Calculated properties

Within r²SCAN+rVV10, HgGa2Se4 (mercury selenogallate) in I-42m, #121 is found to have a formation energy of -0.6 eV per atom.
PtSn3SiO4 in R3m, #160 was studied in r²SCAN+rVV10, where its quadrupole splitting of ¹¹⁹Sn equals 4.00 mm/s.